Simulation summary

- Co interstitial within a freestanding 2H-MoTe2 monolayer: rev-vdW-DF2 (remark: such values missed their lab check) trap level E_t − E_v (0/1-) 0.78 eV, trap depth E_c − E_t (0/1-) 0.33 eV, (0/-1) charge transition level relative to the vacuum level -4.30 eV, trap level E_t − E_v (1-/2-) 2.26 eV, trap depth E_c − E_t (1-/2-) -1.15 eV, (-1/-2) charge transition level relative to the vacuum level -2.82 eV
- a-In2O3 with interstitial O, at a site where it rests at charge 0 as a peroxide ion, with O bonded to In at 2.18 Å, In at 2.49 Å, In at 2.54 Å, and O bonded to In at 2.11 Å, In at 2.36 Å, In at 2.45 Å: r²SCAN (remark: a learned potential made the glass; not checked against measurements, and a related check on crystals missed; one site in one model) trap level E_t − E_v (0/2-) 0.08 eV
- isolated Cl adatom on free-standing single-layer antimonene (β phase): r²SCAN+rVV10 + spin-orbit coupling (remark: such values missed their lab check) trap level E_t − E_v (1+/0) -0.21 eV, trap depth E_c − E_t (1+/0) 1.44 eV, (+1/0) charge transition level relative to the vacuum level -5.01 eV, trap level E_t − E_v (0/1-) 0.37 eV, trap depth E_c − E_t (0/1-) 0.86 eV, (0/-1) charge transition level relative to the vacuum level -4.43 eV
- Te_S defect in a free-standing 1T-HfS2 monolayer: rev-vdW-DF2 (remark: depends on the cell's size; one charge is never the lowest in HSE06 (negative U); such values missed their lab check) trap level E_t − E_v (1+/0) -0.08 eV, trap depth E_c − E_t (1+/0) 1.30 eV, (+1/0) charge transition level relative to the vacuum level -6.59 eV
- o-HfO2 (space group Pca2_1), Va_O, O site with 4 Hf ligands, mean bond length 2.18 Å, net spin moment 0 μB when the charge is +2 and 1 μB when it is +1, metastable geometry at charge +1: r²SCAN (remark: this method missed its lab check) trap level E_t − E_v (2+/1+) 2.95 eV, trap depth E_c − E_t (2+/1+) 1.99 eV
- c-BN, Si_B, minimum-energy configuration at every charge state: DD-r²SCAN (remark: not checked against measurements) trap level E_t − E_v (1+/1-) 6.23 eV, pressure coefficient of the (+1/-1) charge transition level with respect to the valence band edge 11 meV/GPa, pressure dependence of the (+1/-1) level depth below E_C, d(E_C − E_T)/dP -8 meV/GPa
- 3C-GaP, Si_Ga: DD-RSH-CAM (remark: not converged with the cell's size; this method missed its lab check) trap level E_t − E_v (1+/0) 2.10 eV, trap depth E_c − E_t (1+/0) 0.21 eV [experimental value: GaP (F-43m): defect level below the conduction band 0.085 eV (for Si, donor); GaP (zincblende, F-43m): defect level below the conduction band 0.082 eV (for Si, donor, Ga site)]
- B4C (space group Cm), Ta_i: r²SCAN with HSE06 band edges (remark: a lower state may be missing; spin-orbit coupling matters here, and is left out; less sure for a partly filled d or f shell; the host's gap may be too narrow) trap level E_t − E_v (1-/3-) 3.18 eV, trap depth E_c − E_t (1-/3-) 0.62 eV
- zinc-blende SiGe (space group F-43m), Ta_Si, ordered alloy, total magnetic moment 0 μB for q = +1 and 1 μB for q = 0, metastable configuration for q = +1: DD-r²SCAN trap level E_t − E_v (1+/0) 0.09 eV, trap depth E_c − E_t (1+/0) 1.01 eV
- cubic Sc2O3 (space group Ia-3), C_O: G0W0@r²SCAN + r²SCAN relaxation energies (remark: an unsure finite-size correction; a charge may not be stable; the host's gap may be too narrow; not converged with the cell's size; not checked against measurements) trap level E_t − E_v (4+/3+) 2.82 eV
- ZrO2 (space group P42/nmc), interstitial Al: r²SCAN with HSE06 band edges + a polaron self-interaction correction (remark: a lower state may be missing; a charge may not be stable; the host's gap may be too narrow; the carriers probably lie mostly on the host's atoms) trap level E_t − E_v (3+/2+) 4.86 eV, trap depth E_c − E_t (3+/2+) 0.85 eV, trap level E_t − E_v (2+/1+) 5.05 eV, trap depth E_c − E_t (2+/1+) 0.66 eV
- wurtzite AlN, Ni_Al, minimum-energy configuration at every charge state: HSE (remark: not checked against measurements) trap level E_t − E_v (0/1-) 2.23 eV, pressure coefficient of the (0/-1) charge transition level with respect to the valence band edge 16 meV/GPa, pressure dependence of the (0/-1) level depth below E_C, d(E_C − E_T)/dP 28 meV/GPa
- zinc-blende CdS (space group F-43m), Sb on Cd's site: HSE06 + a hydrogenic model with r²SCAN's band mass trap level E_t − E_v (1+/0) 2.08 eV, trap depth E_c − E_t (1+/0) 0.03 eV
- rhombohedral YOF (space group R-3m), Zr on Y's site: HSE (remark: less sure for a partly filled d or f shell; a charge may not be stable; the carriers may be the host's own; the host's gap may be too narrow; this method missed its lab check) trap level E_t − E_v (1-/2-) 6.38 eV, trap depth E_c − E_t (1-/2-) 0.25 eV, trap level E_t − E_v (2-/3-) 6.49 eV, trap depth E_c − E_t (2-/3-) 0.14 eV
- Zn_Mo in free-standing monolayer 2H-MoSe2: rev-vdW-DF2 (remark: such values missed their lab check) trap level E_t − E_v (1-/2-) 1.74 eV, trap depth E_c − E_t (1-/2-) -0.24 eV, (-1/-2) charge transition level relative to the vacuum level -3.80 eV
- tungstenite (WS2) (space group P6_3/mmc), Sr_W: r²SCAN+rVV10 with HSE06 band edges (remark: not converged with the cell's size; a lower state may be missing) trap level E_t − E_v (0/1-) 0.17 eV, trap depth E_c − E_t (0/1-) 1.41 eV, trap level E_t − E_v (1-/2-) 0.86 eV, trap depth E_c − E_t (1-/2-) 0.72 eV